Computed values

[r²SCAN] K2GeCl6 (I4/m, No. 87): static εr = 7
[r²SCAN] HfPd2Cu (I4/mmm, No. 139): unit-cell parameter a = 3.959 angstrom, c = 7.784 angstrom, density = 12.38 g/cm³, mean NN distance = 2.776 angstrom
[r²SCAN] Ta2CrIr (P4/mmm, No. 123), under 4 GPa pressure: volume = 15 Å3/atom
[PBEsol] MnFeCo6B4 (Amm2, No. 38): volume = 9 Å3/atom
[PBEsol] Y3Cu2Ag (P4/mmm, No. 123): electronic density of states near the Fermi level (within about 0.2 eV) = 0.580 states/eV per atom, orientationally averaged unscreened plasma frequency = 4.710 eV, in-plane Drude plasma frequency = 4.847 eV, bare c-axis plasma frequency ωp,c = 4.425 eV, directionally averaged resistivity–mean free path product = 12.71 10⁻¹⁶ Ω m², bulk resistivity × MFP, basal plane = 11.85 10⁻¹⁶ Ω m²
[Stillinger-Weber (force field)] CdHg3Te4 (Amm2), +5.4% shear strain between [001] and [100]: strain-induced change in total energy = 5.817 meV atom⁻¹, shearing stress = 1.018 GPa
[PBEsol] AuGeAs (P3m1, No. 156) (remark: without LO-TO splitting): highest phonon wavenumber at q = 0 (without LO–TO splitting) = 153 cm⁻¹
[MACE-MPA-0 (machine-learned potential)] HfRuFeSi (Imm2, No. 44): volume = 14 Å3/atom
[PET-OMat-S (machine-learned potential)] Hg4STe3 (Cm, No. 8), using the Cd4STe3 cell parameters: lowest zone-center optical phonon frequency (negative if imaginary) = 14.92 cm⁻¹
[LDA] Sc2PBi (P63/mmc, No. 194) (remark: without LO-TO splitting): highest phonon wavenumber at q = 0 (without LO–TO splitting) = 344 cm⁻¹
[SevenNet-0 (machine-learned potential)] YPt2In (Fm-3m, No. 225): shear modulus (VRH average) = 11.78 GPa, Hill Young's modulus EH = 34.20 GPa, second-order elastic constant C11 = 121.6 GPa, second-order elastic constant C12 = 117.9 GPa, second-order elastic constant C44 = 30.94 GPa, Voigt-Reuss-Hill Poisson ratio ν_VRH = 0.452
[LDA] LaSc4 (I4/mmm), +2.4% uniaxial strain along [001]: theoretical band gap Eg = 0.0 eV